DFT results

PBE+D3 gives a two-dimensional (2D) nanosheet of trigonal CuInP2Se6 (space group No. 163) (1-layer-thick film) an ionization energy of 5.00 eV.

PBE0@PBE gives the (010) surface of In2AlP2As (space group Cm) (6.2 Å film) a CBM depth below vacuum of 4.10 eV.

DFT-PBEsol predicts that the neutral V_P defect (site 1 of 2) in orthorhombic CdP2 (supercell of 24 atoms, under phosphorus-rich conditions) has a ΔE_f of 2.22 eV.

MACE-MPA-0 (machine-learned potential) gives cubic Sc3AlN4 (space group No. 221) a Debye temperature from elastic constants of 918.0 K.

DFT-PBEsol gives VO2(R) (remark: doubtful) a length of lattice vector a of 4.571 Å, a lattice parameter c of 2.744 Å, a mass per unit volume of 4.804 g cm⁻³, an average nearest-neighbor distance of 1.897 Å and a min. internuclear distance of 1.897 Å. Measurements on VO2 (P42/mnm) find a = 4.54 Å (rutile, X-ray diffraction) and a density of 4.65 g/cm³ (tetragonal, theoretical density).

DFT-PBE gives tetragonal perovskite CsAgF3 a formation energy of -1.87 eV/atom.

DFT-PBEsol predicts that MgBi (space group P-6m2) has a DOS within ~0.2 eV of E_F of 0.524 states/eV per atom.

PET-OMat-S+D3(BJ) (machine-learned potential) gives monoclinic HfZrS3Se (space group No. 8) a bulk modulus B of 36 GPa.

PW91 gives Ga substituting for Ge (site 4 of 4) in Ge4Si (space group C2/m) (1 in 24) (remark: doubtful: it includes the strain energy of another functional's geometry) an energy of substitution of 0.02 eV.

DFT (LDA) gives Hf substituting for Nb in AlB2-type NbB2 (space group P6/mmm) (under +1.2% of biaxial strain in the (0001) plane, 1 in 8) (remark: doubtful: it includes the strain energy of another functional's geometry) an energy of substitution of -1.00 eV.

DFT-PBEsol gives cubic SrHfO3 (space group Pm-3m) a volume of 13.7 Å³ per atom.

DFT-PBE gives the neutral V_O defect in monteponite (CdO) (supercell of 32 atoms, under cadmium-rich conditions) (remark: doubtful) a ΔE_f of 0.53 eV.